| compound | space group | case | theory | remark | substitutional energy [eV] |
|---|---|---|---|---|---|
| Ba₂BiTaO₆ | R3̄, no. 148 | Pb incorporated on the Bi sublattice, 1 out of 4 | vdW-DF-cx | doubtful: it includes the strain energy of another functional's geometry | 0.9 |
| Pb₃SSeTe | C2/m, no. 12 | F incorporated on the S sublattice, 1 out of 6 | optPBE-vdW | doubtful: it includes the strain energy of another functional's geometry | -1.6 |
| La₇Rh₃ | P6₃mc, no. 186 | Ir incorporated on the Rh sublattice, 1 out of 12 | mBEEF | doubtful: it includes the strain energy of another functional's geometry | 0.0 |
| Fe₃Ge | Pm3̄m, no. 221 | Mn incorporated on the Ge sublattice, 1 out of 8 | SevenNet-0 (machine-learned potential) | - | 0.9 |
| Cu3AsS4 | P-43m | Nb substituting for Cu, 1 in 12 | DFT (LDA) | doubtful: it includes the strain energy of another functional's geometry | -0.9 |
| WSi₅C₆ | P2, no. 3 | P incorporated on the C sublattice (next to 3 Si and 1 W), 1 out of 12 | DFT (LDA) | doubtful: it includes the strain energy of another functional's geometry | 0.7 |
| LiBa₂PtO₆ | Fm3̄m, no. 225 | Co incorporated on the Pt sublattice, 1 out of 4 | DFT-PBEsol | doubtful | 0.0 |
| Mg₂InSbN₄ | Pmn2₁, no. 31 | Ge incorporated on the Sb sublattice, 1 out of 4 | PET-OMat-S (machine-learned potential) | - | -0.3 |
| HgGa2Se3Te | P1 | Li substituting for Hg, 1 in 5 | WC | doubtful: it includes the strain energy of another functional's geometry | -0.7 |
| Sr₂Ir₃AuGa₄ | C222, no. 21 | Ge incorporated on the Ga sublattice (site 1 of 3), 1 out of 12 | DFT-PBEsol | - | 0.0 |
| Ni₂CuAl | I4̄m2, no. 119 | Au incorporated on the Ni sublattice (site 1 of 2), 1 out of 16 | MACE-MPA-0 (machine-learned potential) | - | 0.4 |
| Hf₂NbSb | P4/mmm, no. 123 | Ta incorporated on the Nb sublattice, 1 out of 8 | hybrid DFT (HSE06) | - | 0.2 |
| Sr₃Al₂Ge₄ | C2/m, no. 12 | Hg incorporated on the Al sublattice, 1 out of 6 | PET-OMAD-S (machine-learned potential) | - | 0.3 |
| Ru₄Al₃B₂ | P4/mmm, no. 123 | Ga incorporated on the Al sublattice (next to 2 Al, 4 B and 8 Ru), 1 out of 12 | r²SCAN+SOC | - | 1.4 |
| Sc₅C | R3̄m, no. 166 | O incorporated on the C sublattice, 1 out of 4 | r²SCAN+D3(BJ)-ATM | - | -5.1 |
| CaZnSbH | R3̄m, no. 166 | Ge incorporated on the Sb sublattice, 1 out of 8 | DFT (LDA) | doubtful: it includes the strain energy of another functional's geometry | 0.8 |